Simulation summary

* half-Heusler VFeSb, (100) surface, top layer a half layer of Fe, then VSb: DFT-r2SCAN azimuthally averaged tensile surface stress -0.5 N/m
* Y2Cr2Si2C in No. 12, (20-1) surface, top layer a half layer of C, then Y: DFT-r2SCAN azimuthally averaged tensile surface stress 0.1 N/m
* BaCaGeS4 in No. 11, (10-1) surface, top layer Ca, then 3 S: r2SCAN+rVV10 azimuthally averaged tensile surface stress 0.2 N/m
* Ca3In2As4 in No. 58, (100) surface, top layer a half layer of Ca, then In: r2SCAN+rVV10 azimuthally averaged tensile surface stress 0.4 N/m
* LaPt in No. 63, (010) surface, top layer La, then Pt: DFT-r2SCAN azimuthally averaged tensile surface stress 1.8 N/m
* ordered Mg0.5Zn0.5Se in No. 31, (100) surface, top layer MgZnSe2, then MgZnSe2: r2SCAN+rVV10 azimuthally averaged tensile surface stress 0.3 N/m
* PrRuSn in Pnma, (100) surface, ending in Pr over Ru: DFT-r2SCAN azimuthally averaged tensile surface stress 1.8 N/m
* rock-salt lead(II) telluride, (100) surface, top layer PbTe, then PbTe: r2SCAN+rVV10 azimuthally averaged tensile surface stress 0.1 N/m